Simulation summary

compound & symmetry & system & functional & result & measured \\
\hline
Pb4CdS3Se2 & I4mm & - & DFT-HSE06 & lattice constant a 4.235 Å; lattice constant c 29.74 Å; density 7.443 g/cm³; mean distance to the nearest neighbour 2.807 Å; shortest distance from Se to its first shell of neighbours 2.791 Å; longest distance from Se to its first shell of neighbours 3.308 Å & - \\
InGa2B2N5 & R3m & at 1.5 GPa & DFT-r2SCAN & lattice constant a 3.019 Å; lattice constant c 37.55 Å; density 5.815 g/cm³; mean distance to the nearest neighbour 1.728 Å; mean distance from the N site to its first shell of neighbours 1.822 Å & - \\
cubic Sr2Si & Fm-3m & - & DFT-r2SCAN & lattice constant a 7.631 Å; density 3.040 g/cm³; mean distance to the nearest neighbour 3.304 Å; shortest distance from Sr to its first shell of neighbours 3.304 Å; longest distance from Sr to its first shell of neighbours 3.304 Å & - \\
BCl3 & P6_3/m, #176 & at 2 GPa & HSE06+D3 & lattice constant a 5.851 Å; lattice constant c 6.196 Å; density 2.118 g/cm³; mean distance to the nearest neighbour 1.727 Å; shortest distance from B to its first shell of neighbours 1.727 Å; longest distance from B to its first shell of neighbours 1.727 Å & BCl3 (BCl3 type, P63/m) at ambient pressure: a = 6.14, c = 6.603 Å (90 K); BCl3 (hexagonal, P63) at ambient pressure: density 1.8 g/cm³ (calculated from unit cell) \\
Ca3In6BiSb2 & C2/m & - & DFT-PBEsol & lattice constant a 11.89 Å; lattice constant b 6.532 Å; lattice constant c 8.150 Å; density 6.654 g/cm³; mean distance to the nearest neighbour 3.183 Å; β of the conventional cell 95.72 ° & - \\
Ti2Nb4N3 & Cm & - & DFT-r2SCAN & lattice constant a 5.281 Å; lattice constant b 9.083 Å; lattice constant c 4.886 Å; density 7.218 g/cm³; mean distance to the nearest neighbour 2.115 Å; β of the conventional cell 91.06 ° & - \\
In4PAs2Sb & Pmm2, #25 & - & DFT-r2SCAN & lattice constant a 4.358 Å; lattice constant b 8.750 Å; lattice constant c 6.156 Å; density 5.388 g/cm³; mean distance to the nearest neighbour 2.629 Å & - \\
Zn2CdSeTe2 & I-4m2, #119 & - & DFT-HSE06 & lattice constant a 4.331 Å; lattice constant c 18.49 Å; density 5.529 g/cm³; mean distance to the nearest neighbour 2.618 Å; mean distance from Cd to its 4 nearest neighbours 2.802 Å & - \\